DFT results

zinc blende Zn0.67Mg0.33O with S on 4.17% of the anion sites (stress-free, one quasi-random Zn32Mg16O46S2 cell) was studied in r2SCAN+rVV10, where its CN_eff(S) equals 4.0 and its average first-shell bond length of S equals 2.254 Å.